## cubic Ag8Ca3 in Im-3m, No. 229
r2SCAN meta-GGA results
volume: 22.2 Å³/atom

## triclinic C14H14ClNO4 in P-1, No. 2
HSE06 hybrid DFT results
calculated band gap: 2.69 eV

## CaCuSn in P-6m2
r2SCAN meta-GGA results
volume: 22.7 Å³/atom

## cubic AlTi3C in Pm-3m, No. 221
r2SCAN meta-GGA results
absorption of a small sphere in water (400 to 700 nm): 10 μm²/μm³
absorption of a small sphere in water (700 to 1350 nm): 4.9 μm²/μm³

## trigonal PmPbTlBr6 in P-31c, No. 163
r2SCAN+rVV10 results
distance to the next valence band: 0.15 eV

## La2IrPt in Amm2
r2SCAN meta-GGA results
plasma frequency: 4.63 eV
rms Fermi velocity: 6.44 ×10⁵ m/s
resistivity times mean free path: 15.1 ×10⁻¹⁶ Ω m²
lowest plasma frequency: 4.18 eV
highest plasma frequency: 4.94 eV
resistivity times mean free path along best axis: 13.4 ×10⁻¹⁶ Ω m²

## Rh8Al in I4/mmm
r2SCAN meta-GGA results
elastic constant (C11): 446 GPa
elastic constant (C12): 137 GPa
elastic constant (C13): 196 GPa
elastic constant (C33): 387 GPa
elastic constant (C44): 156 GPa
elastic constant (C66): 80.1 GPa

## monoclinic CaTl2K3O6 in C2/m, No. 12
HSE06 hybrid DFT results
calculated least direct gap: 0.58 eV
calculated band gap with spin-orbit coupling: 0.57 eV

## MgPd14Ga in P4/mmm
r2SCAN meta-GGA results
volume: 14.9 Å³/atom

## YScIn2Te4 in P2/m
r2SCAN+rVV10 results
elastic constant (C46): 13.4 GPa

## orthorhombic CuRb2Cl2F2 in Immm, No. 71
r2SCAN meta-GGA results
mean electron mass: 4.80 m_e

## K2LiHoCl6 in P21/c
r2SCAN+rVV10 results
energy of formation: -2.47 eV/atom